Calculated properties

| Compound | Space group | Theory | Lowest optical phonon at the zone centre (negative if imaginary) [cm⁻¹] |
|---|---|---|---|
| Co1 Cr1 Cu1 Pb1 | No. 216 | MACE-MPA-0 (machine-learned potential) | 113.6 |